First-principles data

At the r2SCAN+rVV10 level, the reaction HfCp(NMe2)3 → C11H22HfN3* + H* (by C-H scission; HfCp(NMe2)3 = (cyclopentadienyl)tris(dimethylamido)hafnium) at a full inhibitor layer of butylamine (bound by BuNH2 → C4H10N* + ½ H2; 6.1 per nm²), less one molecule per cell, on pristine Cu(111) (1.48 nm² supercell) (remark: not checked against measurements; a higher saddle may lie on the way; a surface atom is drawn up, over an unknown barrier; an unconfirmed saddle) shows a transition-state level, with the zero of energy at the separated reactants of 2.04 eV, an activation energy from the adsorbed state of 2.60 eV and a transition-state energy difference between the inhibited and uninhibited surfaces (inhibited − uninhibited, each at its best site) of 2.68 eV. At the r2SCAN+rVV10 level, adsorbed Mo cluster of size n = 2 on Ti(0001) (lowest-energy structure found, unreacted with the surface) (remark: this method missed its lab check; the slab's magnetism may be an artefact) shows an average adatom–adatom binding energy per atom of the cluster, isolated-adatom reference (positive = attractive) of 0.44 eV, an E_detach (one atom to an isolated adatom) of 0.88 eV, an excess energy per atom relative to the bulk metal of 1.50 eV and a binding energy per atom relative to free atoms (positive = bound) of 4.49 eV. According to r2SCAN+rVV10, polar orthorhombic ZrO2 (space group 29) with cation-site Gd at 6.25% and compensating O vacancies on 1.56% of the O sublattice ((111) layer strained biaxially by -1%, random alloy modelled by a single Zr30Gd2O63 SQS, no domain walls, long axis as 1 and polarization direction as 3, fluorite taken as the nonpolar reference) (remark: not checked against measurements) has a stress-form piezoelectric constant (e31) of -0.22 C/m², a stress-form piezoelectric constant (e32) of -1.72 C/m², a stress-form piezoelectric constant (e15) of 0.02 C/m² and a stress-form piezoelectric constant (e24) of 0.94 C/m². At the optB88-vdW//r2SCAN+rVV10 level, the reaction toluidine → C7H8N* + H* (by C-H scission; toluidine = p-toluidine) on bare Mo(110) (1.12 nm² cell) (remark: not checked against measurements) shows an E(adsorbed products) − E(separated reactants), with the surface annealed of -3.61 eV.